Calculated properties

(11-20) InAlSbAs surface in P3m1, 6.6 Å film / r2SCAN+D3(BJ)-ATM / surface energy: 0.66 J/m2
brizziite (sodium antimonate), (10-11) surface, 13.5 Å film / r2SCAN (remark: doubtful: it includes the strain energy of another functional's geometry) / surface energy: 1.14 J/m2
(100) ordered PdGe0.5Si0.5 surface in Pmn21, 3.5 Å film / LDA (remark: doubtful: it includes the strain energy of another functional's geometry) / surface energy: 1.34 J/m2
AlPO4 in P21, (001) surface, 9.0 Å film / PBE / surface energy: 0.89 J/m2
MoP in P-6m2, (11-20) surface, 11.3 Å film / LDA (remark: doubtful: it includes the strain energy of another functional's geometry) / surface energy: 2.90 J/m2
(010) PdSeS surface in P21/c, 11.5 Å film / PBE (remark: doubtful: it includes the strain energy of another functional's geometry) / surface energy: 0.49 J/m2
(100) HfTiCSi surface in Pmn21, 7.6 Å film / r2SCAN (remark: doubtful: it includes the strain energy of another functional's geometry) / surface energy: 1.82 J/m2
(110) ordered NiGa0.5Al0.5 surface in Fm-3m, 6.1 Å film / r2SCAN / surface energy: 1.54 J/m2
costibite (cobalt antimony sulfide), (100) surface, 9.1 Å film / PBEsol / surface energy: 1.28 J/m2
(100) SnCd2F6 surface in I4/mmm, 7.9 Å film / optB88-vdW (remark: doubtful: it includes the strain energy of another functional's geometry) / surface energy: 0.57 J/m2
stannic oxide (SnO2) in I-4, (100) surface, 10.0 Å film / MACE-MPA-0 (machine-learned potential) / surface energy: 0.12 J/m2
(100) Fe2Ni3 surface in C2/m, 3.5 Å film / EAM (force field) / surface energy: 1.76 J/m2